ordered In₀.₃₇₅Ga₀.₆₂₅Sb (R3m) | PET-OMAD-S (machine-learned potential) | elastic stiffness constant C44: 19.80 GPa | Voigt-Reuss-Hill Poisson ratio ν_VRH: 0.276 | empirical-model Hv: 3.439 GPa | vL (polycrystal): 3.619 km/s | transverse acoustic velocity vT in polycrystalline form: 2.013 km/s | Debye temperature derived from elastic moduli: 212.9 K
TaSiGe (P4/nmm) | PBEsol | volumetric mass density: 9.821 g/cc | mean nearest-neighbour distance: 2.603 angstrom | unit-cell edge length a: 3.441 angstrom | cell length c: 8.046 angstrom | mean bond length between the Ge site and its 9 nearest neighbours: 2.804 angstrom
MgGeP₂ (I4̄2d), -2% biaxial strain in the (100) plane | SevenNet-0 (machine-learned potential) | mean atomic volume: 22.2 Å³/atom
ZrHf₂GeO₈ (I4̄) | SG4 | mean atomic volume: 10.7 Å³/atom
Al₂InP₂As (I4̄m2), -3.6% uniaxial strain along [110], other dimensions held | MVS | calculated energy band gap: 1.78 eV
AgPdBa₂C (P4/mmm) | MACE-MPA-0 (machine-learned potential) (remark: without LO-TO splitting) | maximum zone-center phonon frequency (no LO-TO splitting): 594 cm-1
CdAgLaP₂ (P3m1) | PBEsol | frequency of the lowest Γ-point optical mode (negative values denote imaginary frequencies): 71.62 cm-1
VP (I41md) | PBEsol | E − E(NiAs-type): -13.07 meV per atom
LuLiC₂O₆ (R3̄), +2.4% uniaxial strain along [0001] | r2SCAN | average lateral strain: -0.343 %
MoMgBr₆ (R3̄) | HSE06 | magnetization M: 0.25 μB per atom
AuIn2 (Fm-3m) | optB88-vdW | DOS within ~0.2 eV of EF: 0.349 states/eV per atom | average Fermi velocity: 11.97 10⁵ m/s
CuSc₂Mg₂ (I4/mmm), -1.5% uniaxial strain along [100], other dimensions held | r2SCAN | frequency of the lowest Γ-point optical mode (negative values denote imaginary frequencies): 124.3 cm-1